Relaxed structures from a DFT study of Ge on Y's site next to Si on Y's site in Y2O3 (Ia-3)

They can include metastable forms and reference structures, such as a clean host or a free molecule. Learned potentials proposed many of the starting structures, and made any amorphous part.

A periodic cell (GeO96SiY62, charge +2), relaxed in HSE06:
160
Lattice="0 -10.5872 -10.5872 10.5872 0 10.5872 -10.5872 -10.5872 0" pbc="T T T"
O -1.56 -11.852 -9.432
O -4.116 -14.269 -9.334
O -6.568 -16.984 -8.968
Y -7.942 -18.549 -8.04
Y -4.95 -15.852 -7.95
Y -2.631 -13.227 -7.944
Y -0.308 -10.594 -7.932
O -6.133 -20.151 -6.934
O -6.565 -14.699 -6.898
O -4.019 -11.744 -6.902
O 1.383 -9.471 -6.886
O -4.177 -17.494 -6.57
O -1.15 -12.188 -6.567
O -8.962 -17.158 -6.471
O -3.682 -14.606 -6.454
O -1.559 -9.316 -6.453
Y -5.296 -13.223 -5.64
Y 0.052 -7.956 -5.643
Y -2.643 -16.214 -5.291
Y -7.935 -15.525 -5.302
Y -2.642 -10.929 -5.3
Y 2.755 -10.383 -5.332
Y -5.227 -18.533 -4.952
Y -0.004 -13.235 -4.948
O -6.869 -17.175 -4.185
O 1.616 -11.858 -4.167
O -3.686 -19.931 -4.116
O -1.597 -14.618 -4.129
O -3.693 -9.32 -4.131
O 1.215 -9.022 -4.06
O -1.17 -17.48 -4.016
O -6.456 -14.27 -4.01
O -4.137 -12.187 -4.015
O -1.161 -6.9 -4.039
O 4.046 -9.436 -3.813
O -4.039 -17.073 -3.706
O -9.317 -14.705 -3.683
O 1.307 -14.719 -3.685
O -1.265 -11.749 -3.693
Y -2.636 -13.231 -2.654
Y 0.357 -10.582 -2.669
Y 5.619 -10.577 -2.65
Y 2.651 -7.948 -2.682
Y -2.639 -18.531 -2.625
Y -5.645 -15.875 -2.648
Y -0.341 -15.88 -2.634
Y -7.946 -13.216 -2.621
Y 2.632 -13.215 -2.649
Y -4.955 -10.585 -2.644
Y -2.634 -7.96 -2.641
Y -0.324 -5.3 -2.646
O -1.294 -20.015 -1.593
O 1.264 -17.045 -1.593
O -4.043 -14.693 -1.569
O 4.017 -11.73 -1.632
O -1.271 -9.456 -1.591
O 1.281 -6.469 -1.621
O -6.544 -11.74 -1.483
O -1.173 -14.285 -1.251
O -9.422 -12.176 -1.257
O 1.161 -12.214 -1.293
O 6.427 -9.007 -1.284
O 4.138 -6.899 -1.297
O -1.146 -3.68 -1.281
O 3.695 -14.599 -1.214
O -3.676 -11.865 -1.164
O 6.892 -11.863 -1.236
O 1.609 -9.321 -1.18
O -4.13 -8.987 -1.248
O -1.586 -6.572 -1.163
O -1.617 -17.144 -1.145
O -6.875 -14.584 -1.124
Y 5.297 -13.238 -0.363
Y -0.004 -18.534 -0.34
Y -5.242 -13.218 -0.341
Y 0.001 -7.948 -0.343
Y 2.632 -16.209 -0.006
Y -2.66 -15.543 0.029
Y 2.635 -10.936 0
Y -7.925 -10.829 0.044
Y 7.945 -10.254 0.005
Y -2.677 -10.244 -0.017
Y 2.66 -5.643 0
Y -2.623 -4.957 0.011
Y 5.291 -7.954 0.342
Y -5.358 -7.908 0.315
Y -0.032 -13.23 0.358
Y 0.062 -2.637 0.367
O -7.125 -9.026 0.865
O 1.566 -14.603 1.149
O -1.674 -11.854 1.173
O 3.676 -9.331 1.16
O -3.683 -6.59 1.166
O 6.887 -6.566 1.172
O 1.691 -3.993 1.201
O 1.145 -17.477 1.286
O -4.214 -14.272 1.324
O 4.125 -12.202 1.251
O -1.248 -8.99 1.273
O 9.435 -8.987 1.284
O 1.148 -6.889 1.265
O 1.232 -11.736 1.594
O 6.568 -9.429 1.606
O 4.027 -6.499 1.571
O -1.238 -4.131 1.598
O 1.371 -1.173 1.65
O -1.351 -14.675 1.669
O -6.114 -11.638 1.678
O -4.283 -9.545 1.67
Y 2.638 -13.226 2.643
Y -2.762 -13.145 2.622
Si -5.245 -10.554 2.624
Y -0.382 -10.585 2.647
Y 4.942 -10.59 2.644
Y 2.634 -7.951 2.642
Y 0.369 -5.275 2.644
Y 0.328 -15.868 2.663
Y -2.669 -7.917 2.672
Y 7.947 -7.933 2.652
Y 5.545 -5.312 2.662
Y 2.744 -2.669 2.764
O -4.077 -11.396 3.452
O 3.836 -4.366 3.559
O 1.244 -9.436 3.681
O -1.301 -6.456 3.673
O 9.301 -6.426 3.714
O 1.149 -14.262 4.026
O -1.262 -12.203 4.015
O 4.131 -8.97 4.023
O 6.458 -6.819 4.049
O 1.177 -3.634 4.023
O 3.68 -11.849 4.127
O -1.632 -9.317 4.141
O 1.565 -6.572 4.143
O 6.479 -3.695 4.39
O 3.958 -1.726 4.595
Y -0.015 -7.946 4.956
Y -2.695 -10.909 5.248
Y 2.633 -10.239 5.292
Y 7.945 -5.654 5.348
Y 2.637 -4.995 5.264
Ge 5.258 -2.71 5.287
Y -0.012 -13.225 5.63
Y 5.287 -7.945 5.642
O 8.978 -4.029 6.43
O 6.295 -1.704 6.385
O 1.582 -11.854 6.458
O 3.699 -6.562 6.462
O 4.315 -3.694 6.461
O 1.15 -8.98 6.558
O -1.348 -11.739 6.872
O 4.017 -9.44 6.908
O 6.586 -6.476 6.916
Y 0.321 -10.591 7.941
Y 4.985 -5.328 7.949
Y 7.966 -2.687 7.946
Y 2.633 -7.95 7.951
O 6.581 -4.147 8.982
O 4.135 -6.86 9.298
O 1.545 -9.342 9.387

A periodic cell (GeO96SiY62), relaxed in HSE06:
160
Lattice="0 -10.5872 -10.5872 10.5872 0 10.5872 -10.5872 -10.5872 0" pbc="T T T"
O -1.685 -11.84 -9.406
O -4.16 -14.268 -9.321
O -6.567 -16.99 -8.948
Y -7.947 -18.565 -8.046
Y -0.345 -10.592 -7.972
Y -4.953 -15.854 -7.939
Y -2.659 -13.219 -7.939
O -6.113 -20.157 -6.975
O -6.572 -14.701 -6.893
O -4.037 -11.727 -6.872
O 1.332 -9.428 -6.905
O -4.16 -17.493 -6.571
O -1.151 -12.2 -6.564
O -8.955 -17.159 -6.471
O -3.709 -14.607 -6.43
O -1.595 -9.304 -6.435
Y -5.305 -13.224 -5.628
Y 0.032 -7.95 -5.641
Y 2.663 -10.395 -5.401
Y -2.638 -16.213 -5.297
Y -7.936 -15.536 -5.295
Y -2.641 -10.93 -5.29
Y -5.224 -18.547 -4.967
Y 0.02 -13.229 -4.979
O -6.864 -17.192 -4.199
O -3.665 -19.893 -4.128
O -1.587 -14.615 -4.149
O 1.582 -11.861 -4.123
O -3.684 -9.322 -4.103
O 1.18 -9.033 -4.064
O -1.158 -17.481 -4.022
O -6.449 -14.292 -4.015
O -4.139 -12.19 -4.009
O -1.147 -6.9 -4.017
O 4.043 -9.475 -3.872
O -4.031 -17.069 -3.711
O -9.314 -14.72 -3.685
O 1.268 -14.727 -3.705
O -1.261 -11.769 -3.705
Y -2.643 -13.242 -2.657
Y 0.351 -10.6 -2.665
Y 5.633 -10.589 -2.668
Y 2.655 -7.978 -2.712
Y -2.633 -18.53 -2.631
Y -5.636 -15.878 -2.641
Y -0.338 -15.887 -2.644
Y -7.934 -13.232 -2.604
Y 2.644 -13.239 -2.648
Y -4.948 -10.6 -2.622
Y -2.637 -7.936 -2.637
Y -0.338 -5.282 -2.623
O 1.277 -6.517 -1.666
O -1.281 -20.023 -1.606
O 1.277 -17.047 -1.599
O -4.031 -14.703 -1.581
O 4.013 -11.726 -1.629
O -1.284 -9.46 -1.595
O -6.541 -11.765 -1.522
O -1.159 -14.288 -1.268
O -9.418 -12.205 -1.314
O 1.156 -12.206 -1.27
O 6.432 -8.986 -1.289
O 4.145 -6.934 -1.324
O -1.197 -3.665 -1.277
O -1.6 -17.153 -1.155
O 3.678 -14.598 -1.15
O -3.661 -11.873 -1.164
O 6.879 -11.846 -1.196
O 1.617 -9.338 -1.195
O -4.129 -8.993 -1.216
O -6.856 -14.605 -1.126
O -1.594 -6.564 -1.144
Y 5.29 -13.227 -0.353
Y 0.008 -7.963 -0.363
Y 0.01 -18.559 -0.348
Y -5.269 -13.18 -0.272
Y 2.644 -16.221 0.004
Y -2.65 -15.543 -0.005
Y 2.64 -10.935 -0.003
Y -2.665 -10.256 -0.005
Y 7.925 -10.241 0.002
Y 2.627 -5.658 -0.037
Y -2.638 -4.929 0.015
Y -7.905 -10.863 0.092
Y -0.003 -13.233 0.344
Y -5.344 -7.908 0.334
Y 5.281 -7.945 0.335
Y 0.031 -2.603 0.342
O -7.119 -9.007 0.857
O 1.322 -4.233 0.875
O 1.587 -14.61 1.158
O -1.624 -11.855 1.157
O 3.683 -9.323 1.156
O -3.686 -6.577 1.17
O 6.895 -6.566 1.155
O 1.15 -17.487 1.279
O -4.153 -14.284 1.287
O 4.124 -12.189 1.262
O -1.227 -8.994 1.264
O 9.406 -8.962 1.267
O 1.157 -6.997 1.269
O -5.838 -11.482 1.426
O 1.154 -0.967 1.431
O -1.296 -14.704 1.619
O 1.249 -11.74 1.604
O 6.55 -9.419 1.603
O 4.02 -6.458 1.592
O -1.333 -4.126 1.657
O -4.133 -9.497 1.792
Y -2.665 -13.239 2.609
Y 2.642 -13.228 2.647
Y -0.365 -10.578 2.646
Y 4.943 -10.585 2.649
Si -5.183 -10.538 2.597
Y 2.647 -7.944 2.645
Y 0.365 -5.273 2.559
Y 5.635 -5.321 2.64
Y 0.349 -15.885 2.657
Y -2.632 -7.896 2.665
Y 7.944 -7.946 2.652
Ge 2.823 -2.85 2.953
O -4.209 -11.532 3.556
O 1.259 -9.436 3.689
O -1.277 -6.443 3.683
O 9.323 -6.447 3.693
O 4.045 -4.244 3.777
O 1.301 -3.659 3.947
O 1.147 -14.269 4.024
O -1.237 -12.182 4.015
O 4.142 -8.983 4.034
O 6.458 -6.887 4.033
O 3.678 -11.853 4.128
O -1.61 -9.304 4.137
O 1.597 -6.557 4.126
O 6.901 -3.97 4.134
O 3.417 -1.677 4.302
Y 0.012 -7.929 4.946
Y 5.256 -2.678 4.979
Y -2.648 -10.905 5.298
Y 2.645 -10.238 5.298
Y 7.955 -5.636 5.297
Y 2.647 -5.002 5.331
Y -0.001 -13.231 5.642
Y 5.303 -7.95 5.652
O 1.611 -11.862 6.442
O 3.699 -6.591 6.472
O 8.989 -4.022 6.452
O 6.45 -1.583 6.505
O 1.173 -8.969 6.556
O 4.156 -3.707 6.594
O -1.286 -11.73 6.872
O 4.033 -9.45 6.916
O 6.578 -6.455 6.904
Y 0.359 -10.6 7.944
Y 7.943 -2.646 7.937
Y 2.658 -7.97 7.972
Y 4.966 -5.294 7.952
O 6.56 -4.123 8.984
O 4.155 -6.858 9.317
O 1.573 -9.349 9.386

A periodic cell (GeO96SiY62, charge -2), relaxed in HSE06:
160
Lattice="0 -10.5872 -10.5872 10.5872 0 10.5872 -10.5872 -10.5872 0" pbc="T T T"
O -1.597 -11.868 -9.43
O -4.137 -14.278 -9.312
O -6.555 -17.019 -8.989
Y -7.922 -18.603 -7.98
Y -4.949 -15.893 -7.934
Y -2.647 -13.239 -7.935
Y -0.342 -10.605 -7.947
O -6.56 -14.718 -6.908
O -4.021 -11.74 -6.885
O 1.228 -9.451 -6.923
O -4.116 -17.473 -6.558
O -1.164 -12.194 -6.555
O -9.035 -17.138 -6.475
O -1.631 -9.323 -6.463
O -6.677 -19.3 -6.395
O -3.688 -14.602 -6.44
Y 0.008 -7.952 -5.652
Y -5.306 -13.239 -5.638
Y 2.691 -10.243 -5.364
Y -2.669 -16.224 -5.261
Y -7.953 -15.558 -5.298
Y -2.656 -10.936 -5.267
Y -5.329 -18.52 -4.937
Y 0.006 -13.219 -4.942
O -3.674 -19.905 -4.104
O -6.93 -17.138 -4.098
O -1.61 -14.597 -4.12
O -6.457 -14.263 -4.071
O 1.555 -11.85 -4.093
O -3.707 -9.32 -4.134
O -1.15 -17.47 -4.004
O -4.154 -12.193 -3.973
O 1.134 -8.995 -4.028
O -1.193 -6.92 -4.033
O -4.037 -17.074 -3.723
O -9.367 -14.745 -3.75
O 1.278 -14.717 -3.7
O -1.312 -11.763 -3.657
O 4.028 -9.459 -3.655
Y 2.657 -13.214 -2.668
Y 2.636 -7.958 -2.659
Y -0.354 -5.316 -2.661
Y -2.671 -18.495 -2.636
Y -0.333 -15.87 -2.643
Y -5.685 -15.846 -2.611
Y -2.728 -13.333 -2.636
Y -7.924 -13.239 -2.636
Y -5.054 -10.621 -2.631
Y 0.334 -10.604 -2.648
Y 5.648 -10.581 -2.64
Y -2.671 -7.978 -2.641
O -6.841 -11.476 -1.893
O -3.849 -14.974 -1.786
O -1.29 -20.016 -1.62
O 1.289 -17.037 -1.622
O 4.037 -11.754 -1.599
O -1.323 -9.482 -1.573
O 1.212 -6.514 -1.613
O -7.19 -14.817 -1.4
O -1.143 -14.24 -1.272
O -9.498 -12.204 -1.28
O 1.186 -12.204 -1.261
O 6.46 -8.982 -1.252
O 4.12 -6.965 -1.254
O -1.16 -3.722 -1.268
O 3.684 -14.609 -1.165
O -4.154 -9.084 -1.233
O -1.641 -6.593 -1.163
O -1.572 -17.141 -1.147
O 6.904 -11.866 -1.144
O 1.579 -9.342 -1.15
O -4.055 -12.097 -0.844
Y 0.011 -18.535 -0.354
Y 5.293 -13.243 -0.346
Y -0.023 -7.966 -0.349
Y -2.652 -15.525 -0.07
Y -7.9 -10.938 -0.07
Y 2.651 -16.237 0.004
Y 2.657 -10.935 -0.005
Y 7.95 -10.241 -0.007
Y 2.622 -5.646 -0.037
Y -2.648 -4.957 0.005
Y -2.682 -10.271 0.09
Y 0.03 -13.237 0.345
Y 5.285 -7.932 0.346
Y 0.022 -2.66 0.343
Y -5.33 -7.955 0.354
Si -4.805 -12.599 0.591
O -6.439 -12.667 0.754
O -7.023 -9.178 0.903
O -4.184 -14.08 1.111
O -1.521 -11.839 1.136
O 6.893 -6.509 1.145
O 1.129 -17.453 1.244
O 1.618 -14.608 1.154
O 3.693 -9.318 1.156
O -3.673 -6.563 1.177
O 1.578 -4.052 1.174
O 4.15 -12.192 1.27
O -1.183 -8.996 1.283
O 9.426 -8.986 1.266
O 1.121 -6.934 1.283
O -1.298 -14.693 1.602
O 1.299 -11.732 1.614
O 6.57 -9.419 1.606
O 4.027 -6.451 1.609
O -1.283 -4.145 1.615
O 1.318 -1.173 1.597
O -3.958 -9.383 1.69
Ge -5.058 -10.803 2.415
Y 0.337 -15.888 2.636
Y -2.604 -13.149 2.641
Y 4.953 -10.584 2.647
Y 2.654 -7.927 2.639
Y 7.944 -7.934 2.637
Y 0.36 -5.278 2.648
Y 5.638 -5.274 2.613
Y 2.707 -2.634 2.61
Y 2.654 -13.238 2.652
Y -0.307 -10.559 2.658
Y -2.614 -7.885 2.688
O 1.289 -9.407 3.694
O 9.295 -6.451 3.68
O -1.252 -6.422 3.728
O 4.058 -4.155 3.659
O -3.935 -11.678 3.761
O 1.154 -14.265 3.996
O -1.132 -12.155 4.013
O 4.145 -8.977 4.003
O 6.429 -6.864 3.99
O 6.912 -3.996 4.045
O 1.18 -3.672 4.005
O 3.697 -11.849 4.129
O 1.628 -6.546 4.134
O -1.564 -9.287 4.162
O 3.54 -1.476 4.32
Y 0.027 -7.91 4.968
Y 5.274 -2.611 4.954
Y 2.651 -10.241 5.3
Y 7.929 -5.633 5.274
Y 2.665 -4.916 5.276
Y -2.606 -10.888 5.35
Y 0.002 -13.247 5.63
Y 5.288 -7.926 5.626
O 1.551 -11.849 6.386
O 3.683 -6.547 6.448
O 8.943 -4.032 6.444
O 1.18 -8.969 6.557
O 4.161 -3.694 6.563
O 6.461 -1.603 6.577
O 4.05 -9.369 6.841
O -1.276 -11.766 6.914
O 6.56 -6.458 6.89
Y 0.356 -10.599 7.936
Y 4.947 -5.293 7.936
Y 7.944 -2.656 7.947
Y 2.662 -7.958 7.954
O 6.562 -4.141 8.989
O 4.167 -6.889 9.305
O 1.548 -9.322 9.39

A periodic cell (GeO96SiY62, charge +2), relaxed in DD-r2SCAN (26.7% exact exchange):
160
Lattice="0 -10.5661 -10.5661 10.5661 0 10.5661 -10.5661 -10.5661 0" pbc="T T T"
O -1.557 -11.828 -9.414
O -4.108 -14.239 -9.317
O -6.555 -16.95 -8.95
Y -7.922 -18.512 -8.018
Y -4.942 -15.819 -7.935
Y -2.626 -13.2 -7.928
Y -0.307 -10.573 -7.916
O -6.118 -20.113 -6.922
O -6.553 -14.67 -6.885
O -4.013 -11.72 -6.889
O 1.38 -9.453 -6.873
O -4.17 -17.459 -6.56
O -1.149 -12.163 -6.553
O -8.943 -17.124 -6.459
O -3.675 -14.577 -6.441
O -1.557 -9.298 -6.439
Y -5.286 -13.196 -5.628
Y 0.05 -7.939 -5.63
Y -2.641 -16.181 -5.281
Y -7.92 -15.495 -5.291
Y -2.638 -10.906 -5.288
Y 2.75 -10.368 -5.324
Y -5.223 -18.501 -4.95
Y -0.006 -13.21 -4.94
O -6.857 -17.142 -4.178
O 1.613 -11.837 -4.161
O -3.682 -19.892 -4.11
O -1.597 -14.589 -4.12
O -3.686 -9.301 -4.122
O 1.213 -9.007 -4.055
O -1.17 -17.445 -4.008
O -6.444 -14.241 -4.002
O -4.131 -12.163 -4.007
O -1.159 -6.885 -4.032
O 4.037 -9.42 -3.806
O -4.034 -17.04 -3.701
O -9.299 -14.675 -3.676
O 1.303 -14.691 -3.677
O -1.264 -11.726 -3.685
Y 0.354 -10.562 -2.665
Y 2.646 -7.933 -2.677
Y -2.637 -18.493 -2.621
Y -5.632 -15.843 -2.643
Y -0.341 -15.849 -2.628
Y -7.93 -13.188 -2.616
Y -2.635 -13.205 -2.647
Y 2.628 -13.19 -2.646
Y -4.948 -10.564 -2.637
Y 5.605 -10.557 -2.648
Y -2.628 -7.943 -2.637
Y -0.323 -5.289 -2.642
O -1.293 -19.974 -1.59
O 1.259 -17.011 -1.589
O -4.037 -14.663 -1.564
O 4.008 -11.708 -1.631
O -1.269 -9.437 -1.588
O 1.277 -6.456 -1.619
O -6.532 -11.715 -1.48
O 1.158 -12.19 -1.29
O -9.402 -12.15 -1.252
O 6.412 -8.989 -1.282
O 4.128 -6.885 -1.294
O -1.143 -3.671 -1.278
O 3.686 -14.571 -1.213
O -1.173 -14.256 -1.247
O -3.672 -11.841 -1.16
O 6.877 -11.839 -1.234
O 1.605 -9.303 -1.179
O -4.123 -8.968 -1.245
O -1.584 -6.558 -1.162
O -1.617 -17.109 -1.143
O -6.863 -14.553 -1.121
Y 5.285 -13.212 -0.36
Y -0.005 -18.496 -0.337
Y -5.237 -13.187 -0.333
Y 0 -7.933 -0.341
Y 2.626 -16.176 -0.005
Y -2.658 -15.513 0.03
Y 2.629 -10.914 -0.001
Y -7.912 -10.806 0.044
Y -2.674 -10.225 -0.015
Y 7.927 -10.236 0.004
Y 2.654 -5.63 -0.001
Y -2.617 -4.948 0.01
Y -5.346 -7.892 0.313
Y 5.278 -7.938 0.34
Y -0.035 -13.202 0.356
Y 0.062 -2.633 0.365
O -7.107 -9.01 0.868
O 1.561 -14.573 1.146
O 4.116 -12.178 1.248
O -1.675 -11.83 1.174
O 3.667 -9.313 1.158
O -3.676 -6.577 1.162
O 6.871 -6.552 1.171
O 1.691 -3.982 1.2
O 1.144 -17.443 1.284
O -4.208 -14.242 1.324
O -1.245 -8.972 1.27
O 9.414 -8.969 1.282
O 1.144 -6.873 1.262
O 1.227 -11.713 1.592
O 6.553 -9.41 1.603
O 4.017 -6.485 1.569
O -1.235 -4.122 1.595
O 1.369 -1.17 1.65
O -1.351 -14.646 1.669
O -6.099 -11.612 1.679
O -4.277 -9.529 1.671
Y 2.631 -13.2 2.637
Y -2.761 -13.121 2.623
Y -0.381 -10.565 2.643
Y 4.932 -10.569 2.638
Si -5.233 -10.533 2.62
Y 2.627 -7.934 2.637
Y 7.929 -7.918 2.648
Y 0.368 -5.262 2.642
Y 0.325 -15.837 2.657
Y -2.665 -7.903 2.665
Y 5.532 -5.302 2.658
Y 2.745 -2.656 2.758
O -4.075 -11.372 3.445
O 3.832 -4.353 3.557
O 1.239 -9.417 3.674
O -1.298 -6.443 3.665
O 9.281 -6.413 3.707
O 1.146 -14.233 4.018
O -1.262 -12.18 4.009
O 4.122 -8.951 4.015
O 6.444 -6.806 4.041
O 1.178 -3.623 4.016
O 3.67 -11.825 4.119
O -1.633 -9.299 4.132
O 1.563 -6.558 4.136
O 6.46 -3.683 4.388
O 3.963 -1.723 4.589
Y -0.017 -7.929 4.948
Y -2.693 -10.888 5.238
Y 2.627 -10.219 5.282
Y 7.924 -5.636 5.334
Y 2.631 -4.984 5.255
Ge 5.249 -2.705 5.281
Y -0.012 -13.197 5.617
Y 5.276 -7.928 5.629
O 1.578 -11.829 6.445
O 8.959 -4.018 6.417
O 4.31 -3.682 6.445
O 6.278 -1.706 6.369
O 1.146 -8.962 6.545
O 3.691 -6.547 6.451
O -1.348 -11.714 6.859
O 4.008 -9.42 6.894
O 6.572 -6.461 6.901
Y 0.316 -10.569 7.925
Y 2.626 -7.934 7.936
Y 4.975 -5.316 7.933
Y 7.947 -2.68 7.928
O 6.567 -4.137 8.962
O 4.126 -6.847 9.28
O 1.541 -9.322 9.37

A periodic cell (GeO96SiY62), relaxed in DD-r2SCAN (26.7% exact exchange):
160
Lattice="0 -10.5661 -10.5661 10.5661 0 10.5661 -10.5661 -10.5661 0" pbc="T T T"
O -1.688 -11.813 -9.385
O -4.155 -14.237 -9.301
O -6.554 -16.955 -8.926
Y -7.929 -18.528 -8.023
Y -0.347 -10.566 -7.953
Y -4.945 -15.819 -7.922
Y -2.659 -13.19 -7.921
O -6.097 -20.117 -6.96
O -6.56 -14.67 -6.878
O -4.031 -11.701 -6.855
O 1.326 -9.407 -6.892
O -4.15 -17.456 -6.56
O -8.937 -17.124 -6.457
O -1.151 -12.175 -6.55
O -3.704 -14.575 -6.414
O -1.595 -9.284 -6.419
Y -5.297 -13.195 -5.612
Y 0.03 -7.932 -5.626
Y 2.656 -10.379 -5.397
Y -2.635 -16.178 -5.285
Y -7.921 -15.505 -5.283
Y -2.636 -10.905 -5.275
Y -5.218 -18.514 -4.966
Y 0.023 -13.203 -4.977
O -6.85 -17.159 -4.193
O -3.66 -19.852 -4.12
O -1.582 -14.585 -4.141
O 1.582 -11.84 -4.118
O -3.676 -9.303 -4.09
O 1.179 -9.019 -4.06
O -1.158 -17.445 -4.013
O -6.438 -14.263 -4.005
O -4.131 -12.165 -3.998
O -1.144 -6.884 -4.006
O 4.034 -9.46 -3.868
O -4.024 -17.035 -3.706
O -9.296 -14.689 -3.675
O 1.265 -14.698 -3.703
O -1.256 -11.749 -3.698
Y 0.348 -10.579 -2.661
Y 5.618 -10.564 -2.662
Y 2.65 -7.965 -2.709
Y -2.63 -18.49 -2.626
Y -0.336 -15.855 -2.637
Y -5.622 -15.847 -2.635
Y -7.919 -13.205 -2.595
Y -2.638 -13.216 -2.649
Y 2.637 -13.212 -2.642
Y -4.941 -10.579 -2.612
Y -2.632 -7.919 -2.627
Y -0.335 -5.268 -2.612
O 1.275 -6.507 -1.665
O -1.279 -19.981 -1.602
O 1.275 -17.012 -1.595
O -4.024 -14.673 -1.575
O 4.003 -11.701 -1.625
O -1.282 -9.443 -1.591
O -6.529 -11.742 -1.516
O -1.157 -14.258 -1.264
O -9.399 -12.178 -1.307
O 1.153 -12.181 -1.267
O 6.418 -8.965 -1.285
O 4.135 -6.922 -1.322
O -1.199 -3.652 -1.272
O -1.598 -17.117 -1.151
O -3.655 -11.85 -1.158
O 6.863 -11.819 -1.193
O 1.614 -9.32 -1.194
O -4.122 -8.974 -1.21
O -6.842 -14.577 -1.124
O 3.669 -14.568 -1.148
O -1.591 -6.549 -1.138
Y 5.278 -13.198 -0.35
Y 0.008 -7.948 -0.36
Y 0.011 -18.521 -0.342
Y -5.265 -13.152 -0.26
Y 2.639 -16.187 0.007
Y -2.645 -15.512 -0.002
Y 2.634 -10.91 -0.002
Y -2.664 -10.237 0
Y 7.907 -10.219 0.002
Y 2.621 -5.646 -0.04
Y -2.633 -4.917 0.017
Y -7.888 -10.844 0.099
Y -0.005 -13.205 0.344
Y -5.331 -7.891 0.336
Y 5.269 -7.927 0.334
Y 0.024 -2.593 0.342
O -7.103 -8.988 0.86
O 1.298 -4.236 0.851
O 1.583 -14.579 1.157
O -1.623 -11.829 1.16
O 3.674 -9.302 1.155
O -3.678 -6.56 1.168
O 6.879 -6.551 1.156
O 1.148 -17.451 1.279
O -4.144 -14.254 1.289
O 4.114 -12.163 1.261
O -1.224 -8.974 1.262
O 9.384 -8.941 1.266
O 1.154 -6.985 1.269
O -5.81 -11.444 1.421
O 1.145 -0.961 1.432
O -1.293 -14.672 1.619
O 1.246 -11.714 1.602
O 6.534 -9.398 1.602
O 4.011 -6.442 1.591
O -1.335 -4.114 1.66
O -4.124 -9.471 1.799
Y -2.661 -13.208 2.608
Y 2.636 -13.2 2.643
Y -0.361 -10.554 2.642
Y 4.933 -10.562 2.646
Si -5.167 -10.51 2.594
Y 2.641 -7.926 2.643
Y 7.925 -7.927 2.65
Y 0.363 -5.26 2.552
Y 5.621 -5.308 2.636
Y 0.345 -15.852 2.652
Y -2.624 -7.876 2.658
Ge 2.834 -2.86 2.944
O -4.204 -11.503 3.551
O 1.257 -9.414 3.685
O -1.27 -6.425 3.677
O 9.303 -6.432 3.688
O 4.035 -4.227 3.771
O 1.322 -3.638 3.923
O 1.144 -14.239 4.018
O -1.234 -12.155 4.01
O 4.133 -8.963 4.029
O 6.443 -6.87 4.029
O 3.668 -11.827 4.121
O -1.607 -9.282 4.129
O 1.594 -6.538 4.118
O 6.884 -3.958 4.131
O 3.404 -1.679 4.267
Y 0.012 -7.909 4.94
Y 5.246 -2.664 4.968
Y -2.644 -10.877 5.289
Y 2.64 -10.218 5.291
Y 7.938 -5.62 5.29
Y 2.644 -4.992 5.323
Y -0.001 -13.202 5.631
Y 5.293 -7.934 5.643
O 1.608 -11.837 6.432
O 8.97 -4.012 6.442
O 1.171 -8.948 6.547
O 3.692 -6.576 6.462
O 6.435 -1.576 6.492
O 4.147 -3.694 6.579
O -1.284 -11.704 6.86
O 4.026 -9.43 6.905
O 6.565 -6.441 6.894
Y 0.357 -10.577 7.932
Y 4.957 -5.282 7.938
Y 7.925 -2.637 7.922
Y 2.654 -7.954 7.962
O 6.545 -4.111 8.967
O 4.147 -6.843 9.302
O 1.571 -9.33 9.372
